DFT results

Sn₂TiHfS₈ (C2/m), neutral sulfur vacancy (V_S) (next to 2 Sn and 1 Ti), 24 atoms per supercell, pure elements as reference | PBE | energy of formation: 0.88 eV
ZrHf₃O₈ (Amm2), neutral oxygen vacancy (V_O) (site 6 of 6), 24 atoms per supercell, pure elements as reference | PBE | energy of formation: 6.14 eV
Hf2ZrTiO8 (Cm), neutral Ti-on-Hf antisite (site 2 of 2), 36-atom cell, from the pure elements | SevenNet-l3i5 (machine-learned potential) | energy of formation: 1.75 eV
CsFeS2 (Imm2), neutral Fe vacancy, 32-atom cell, from the pure elements | SevenNet-0 (machine-learned potential) | energy of formation: 2.75 eV
Zn₄KAs₃ (P4/mmm), neutral potassium vacancy (V_K), 32 atoms per supercell, pure elements as reference | PET-OMAD-S (machine-learned potential) | energy of formation: 1.96 eV
NaBiF2Br2 (P4mm), neutral Na vacancy, under +2% of biaxial strain in the (001) plane, 24-atom cell, from the pure elements | PBE | energy of formation: 4.29 eV
CaFCl (P4/nmm), neutral chlorine vacancy (V_Cl), +0.75% biaxial (001) strain, 24-atom supercell, elemental reference states | r²SCAN (remark: doubtful: it includes the strain energy of another functional's geometry) | energy of formation: 4.74 eV
Mg₄GeSiO₈ (P3m1), neutral silicon-on-magnesium antisite defect (Si_Mg) (site 1 of 2), 28 atoms per supercell, pure elements as reference | LDA (remark: doubtful: it includes the strain energy of another functional's geometry) | energy of formation: 4.93 eV